Simulation summary

crystal  space group  theory  result
BaSn6  Cmcm  HSEsol  density of electronic states g(E) within roughly 0.4 eV on either side of the Fermi level 0.268 states/eV per atom
W2VMoS8  Imm2  DFT (r2SCAN)  density of electronic states g(E) within roughly 0.4 eV on either side of the Fermi level 0.281 states/eV per atom
Cr7Se8  C2/m  v2-sregTM  density of electronic states g(E) within roughly 0.4 eV on either side of the Fermi level 0.531 states/eV per atom; spin polarization ratio near the Fermi energy 25.51 %; maximum site-projected spin moment 3.253 Bohr magnetons
La4Cu4As3P  Imm2  LAK  density of electronic states g(E) within roughly 0.4 eV on either side of the Fermi level 0.579 states/eV per atom